{"compound": "Co₂AlSi", "space_group": "Fm3̄m", "system": "spins ferromagnetic", "method": "DFT-HSE06", "volume [A^3/atom]": 10.8}
{"compound": "ordered Hg₀.₆Zn₀.₄S", "space_group": "I4̄m2", "method": "DFT-r2SCAN", "directionally averaged hole effective mass (harmonic mean) [mₑ]": 0.201}
{"compound": "SbS", "space_group": "F4̄3m", "method": "HSE06+D3(BJ)", "theoretical bandgap energy [eV]": 0.00}
{"compound": "Ga₂Al₅P₇", "space_group": "R3m", "system": "+2% uniaxial strain along [11-20]", "method": "DFT-HSE06", "theoretical lowest direct bandgap [eV]": 2.811, "energy relative to the unstrained structure [meV/atom]": 3.325, "σ (uniaxial, tension positive) [GPa]": 2.745}
{"compound": "Zn₃CdGa₂N₂O₄", "space_group": "P1", "system": "+1.5% uniaxial strain along [100]", "method": "DFT-r2SCAN", "volume [A^3/atom]": 12.5}
{"compound": "BaAu", "space_group": "Pnma", "method": "DFT-r2SCAN", "E_form [eV per atom]": -0.80}
{"compound": "Ta₃NbW₂C₃", "space_group": "P3m1", "system": "P3m1 order with 25% unlike pairs", "method": "mBEEF", "remark": "doubtful: it includes the strain energy of another functional's geometry", "relative energy taking the P3m1 atomic ordering with 0% unlike-species pairs as zero [meV/atom]": -15.77}
{"compound": "BaSrRu2O6", "space_group": "Imm2", "system": "-0.75% uniaxial strain along [001]", "method": "DFT-r2SCAN", "near-Fermi-level density of states (DOS, window half-width ≈ 0.2 eV) [states/eV per atom]": 0.244, "spin polarisation of the electronic states near the Fermi level [%]": -83.24, "largest local magnetic moment (spin contribution) [Bohr magnetons]": 1.406, "energy relative to the unstrained structure [meV/atom]": 0.540, "σ (uniaxial, tension positive) [GPa]": -1.697}
{"compound": "Hf₃NbC₂Si₂", "space_group": "P6̄m2", "method": "DFT (LDA)", "reflectance (589 nm) [%]": 51.03, "589 nm refractive index": 3.447, "extinction coefficient at 589 nm": 2.895, "193 nm refractive index": 1.894, "extinction coefficient at 193 nm": 2.405}
{"compound": "ordered CoGa₀.₈Al₀.₂", "space_group": "P4/mmm", "system": "+0.75% uniaxial strain along [110]", "method": "MS-B86bl", "remark": "doubtful: the average over energy may be far from the value at the Fermi level itself, and can even change the other way", "near-Fermi-level density of states (DOS, window half-width ≈ 0.2 eV) [states/eV per atom]": 0.569}
{"compound": "Ag2CdSnTe4", "space_group": "I-42m", "method": "WC", "reflectance (589 nm) [%]": 30.27, "589 nm refractive index": 3.227, "extinction coefficient at 589 nm": 0.803, "193 nm refractive index": 1.225, "extinction coefficient at 193 nm": 1.963}
{"compound": "LiSc2BiO6", "space_group": "R3", "system": "-2.25% biaxial strain in the (0001) plane", "method": "DFT-r2SCAN", "directionally averaged hole effective mass (harmonic mean) [mₑ]": 1.890, "energy relative to the unstrained structure [meV/atom]": 10.55, "average of the two in-plane principal stresses (tension taken as positive) [GPa]": -6.454}
{"compound": "SrPbW₂S₈", "space_group": "I4̄", "method": "DFT-r2SCAN", "remark": "doubtful", "CBM effective mass [mₑ]": 1.60}
{"compound": "AuCl3", "space_group": "P21/c", "method": "DFT (LDA)", "CBM effective mass [mₑ]": 1.75}
{"compound": "Hf₃Zr₂WN₆", "space_group": "P3m1", "method": "DFT-PBEsol", "C33 [GPa]": 523.4, "C44 [GPa]": 111.0, "ν_VRH": 0.283, "longitudinal wave speed c_L in a polycrystal [km s⁻¹]": 6.279, "polycrystalline transverse sound velocity [km s⁻¹]": 3.454, "Debye characteristic temperature from elastic data [K]": 511.5}
{"compound": "Hf₂CrPt", "space_group": "P4/mmm", "method": "SevenNet-0 (machine-learned potential)", "remark": "doubtful: it relaxed to a cell whose proportions differ from the given one's by over 8%", "frequency of the lowest Γ-point optical mode (negative values denote imaginary frequencies) [cm-1]": 70.40}
{"compound": "Sc₁₀Bi₅Sb₃Te₂", "space_group": "Amm2", "method": "DFT-PBEsol", "E_form [eV per atom]": -0.90}
{"compound": "Cs₃InF₆", "space_group": "I4/mmm", "system": "on the lattice of Cs3TlF6", "method": "DFT-r2SCAN", "average nearest-neighbour interatomic distance [Å]": 2.352, "average In-site bond length (6 nearest neighbors) [Å]": 2.101}
{"compound": "C₄H₈N₁₀O₈", "space_group": "P1̄", "system": "+3% biaxial strain in the (001) plane, other dimensions held", "method": "HSE06+D3(BJ)", "theoretical bandgap energy [eV]": 3.78}
{"compound": "MnGe₄S₅", "space_group": "I4", "system": "spins alternating (001) planes", "method": "DFT-r2SCAN", "remark": "doubtful: it includes the strain energy of another functional's geometry", "energy referenced to the solution from a ferromagnetic initial guess [meV per Mn atom]": 1.56}
{"compound": "BaSrCa₄P₂Bi₂", "space_group": "P4mm", "system": "P4mm order with 100% unlike pairs", "method": "DFT-HSE06", "ρ [g/cm^3]": 3.871, "average nearest-neighbour interatomic distance [Å]": 2.922}
{"compound": "ZrAu₄", "space_group": "I4/m", "method": "DFT-r2SCAN", "lattice parameter along the a axis [Å]": 6.628, "unit-cell parameter c [Å]": 4.106, "ρ [g/cm^3]": 16.19, "average nearest-neighbour interatomic distance [Å]": 2.888, "d_min(Au–first shell) [Å]": 2.879, "maximum distance from Au to its first-shell neighbors [Å]": 3.038}
{"compound": "CuScSe₂", "space_group": "P3m1", "method": "DFT-PBEsol", "directionally averaged hole effective mass (harmonic mean) [mₑ]": 0.281, "G_H [GPa]": 31.12, "Hill Young's modulus E_H [GPa]": 82.65, "C11 [GPa]": 130.8, "C12 [GPa]": 58.04}
{"compound": "Mg₄Ir₈Al₃Si", "space_group": "Pm3̄m", "method": "SevenNet-l3i5 (machine-learned potential)", "E_form [eV per atom]": -0.66}